DFT results

the reaction CO* → C* + O* on Si/Ti-terminated C54-TiSi2(131) (axes a < b < c) was studied in harmonic transition-state theory on rev-vdW-DF2 (remark: this method missed its lab check on barriers), where its log10 k_fwd (s⁻¹) at 200 °C equals 2.8, its log10 k_fwd (s⁻¹) at 300 °C equals 4.5, its log10 k_fwd (s⁻¹) at 400 °C equals 5.8 and its log10 of the reactive sticking probability at 300 °C equals 0.0. Within DFT-PBEsol, an individual Nb adatom at the Cu(111) B-step with triangular microfacets (remark: the same calculation in r2SCAN+rVV10 missed its lab check on metal adatoms; the adatom is metastable, as it's lower once it enters or rearranges the surface; functionals disagree on its spin) is found to have an adsorption energy of the adatom attached to the step from the lower terrace, free-atom reference (negative = bound) of -5.275 eV.